* CsLiCdTe2 (I-4m2, No. 119): PBEsol+D3 electron effective mass 0.16 m_e
* Hg3Mg6SeS5Te3 (P31m, No. 157): PBEsol volume 26.9 Å³/atom
* L12 Pt3Ag (Pm-3m, No. 221), Mg substituting for Pt, 1 out of 24: HSE06 density of states within about 0.4 eV of the Fermi level 0.566 states/eV per atom
* Fe8Pt (I4/mmm): MEAM (force field) elastic constant C44 128.8 GPa, Poisson's ratio (Hill average) 0.326, longitudinal speed of sound in a polycrystal 5.294 km/s, transverse speed of sound in a polycrystal 2.690 km/s, elastic Debye temperature 390.9 K
* GaAlP2 (P21/m), (001) surface, 12.9 Å film: PET-OMAD-S (machine-learned potential) surface energy 0.46 J/m2
* Ca5Ir3S6O6 (P-62m): optB88-vdW calculated band gap 0.00 eV
* V3Mo2Pd (P4/mmm, No. 123), Fe substituting for vanadium (next to 4 Mo, 4 Pd and 6 V), 1 out of 12: r2SCAN lattice constant a 3.076 Å, lattice constant c 9.091 Å, mean distance from the doped site to its 14 nearest neighbours 2.834 Å, change in volume per atom -0.022 %
* NbAu2 (I4/mmm, No. 139), Zr substituting for Nb, 1 out of 9: r2SCAN density of states within about 0.4 eV of the Fermi level 0.635 states/eV per atom